Calculated properties

r2SCAN+D3(BJ) gives a chlorine-on-selenium substitution (ClSe) (next to 3 Ti) in Sn₂TiS₂Se₄ (space group P3̄m1, No. 164) (substitution level 1/16) (remark: doubtful) a net spin moment of the cell of 1 μB.

r²SCAN gives a neutral boron interstitial defect (Bᵢ) in RuTiO₃ (space group R3̄, No. 148) (40 atoms per supercell) a net spin moment of the cell of 1 μB and a largest spin moment on one atom of 0.502 μB.

r²SCAN gives O substituting for N (next to 3 Al and 1 Sc) in ScGaAlN3 (space group P63mc) (1 in 18) (remark: doubtful: the moment doesn't fit the electron count, so bands are partly filled on this k-mesh) a net spin moment of the cell of 0.805 μB and a largest spin moment on one atom of 0.108 μB.

r2SCAN+rVV10 gives a neutral S vacancy in Rb2Mn3S4 (space group Ibam) (36-atom cell) (remark: not the ground state) a net spin moment of the cell of 60 μB and a largest spin moment on one atom of 4.475 μB.

r²SCAN gives a neutral hydrogen interstitial defect (Hᵢ) in Rb₂P₃ (space group Fmmm, No. 69) (30 atoms per supercell) a net spin moment of the cell of 1 μB and a largest spin moment on one atom of 0.129 μB.

mBJ gives a sodium-on-silicon substitution (NaSi) in stishovite (SiO₂) (space group P4₂/mnm, No. 136) (6.25% Na-doped) a net spin moment of the cell of 3 μB and a largest spin moment on one atom of 0.518 μB.

r²SCAN predicts that a dysprosium-on-yttrium substitution (DyY) in ScYO₄ (space group Cm, No. 8) (substitution level 1/4) has a net spin moment of the cell of 5 μB and a largest spin moment on one atom of 4.849 μB.

r²SCAN gives a barium-on-cesium substitution (BaCs) in U₂Cs₂O₇ (space group C2/m, No. 12) (16.7% Ba-doped) a net spin moment of the cell of 1 μB and a largest spin moment on one atom of 0.401 μB.

rVV10 gives a neutral antimony vacancy (VSb) (site 1 of 3) in ScSb₃Se₆ (space group Cm, No. 8) (30 atoms per supercell) (remark: doubtful: the moment doesn't fit the electron count, so bands are partly filled on this k-mesh) a net spin moment of the cell of 0.533 μB and a largest spin moment on one atom of 0.047 μB.

GGA-PBEsol gives a hydrogen-on-oxygen substitution (H_{O}) (next to 2 V) in cubic V₂HfO₇ (space group Pa3̄, No. 205) (substitution level 1/28) a net spin moment of the cell of 0.926 μB and a largest spin moment on one atom of 0.313 μB.

MS1 predicts that a neutral indium vacancy (VIn) (site 5 of 5) in GaIn₅P₅Sb (space group Pmm2, No. 25) (24 atoms per supercell) (remark: doubtful: the moment doesn't fit the electron count, so bands are partly filled on this k-mesh) has a net spin moment of the cell of 1.697 μB and a largest spin moment on one atom of 0.280 μB.

GGA-PBEsol predicts that a neutral arsenic vacancy (VAs) (site 1 of 5) in Al₅InPAs₅ (space group P1, No. 1) (36 atoms per supercell) (remark: doubtful: the moment doesn't fit the electron count, so bands are partly filled on this k-mesh) has a net spin moment of the cell of 0.833 μB and a largest spin moment on one atom of 0.052 μB.